Calculated properties

crystal	space group	system	method	largest spin moment on one atom [μB]
monoclinic Al₃AsSb₂	Cm	neutral antimony vacancy, (001)-oriented, in-plane biaxial strain of -1%, supercell size 30 atoms	hybrid DFT (HSE06)	0.063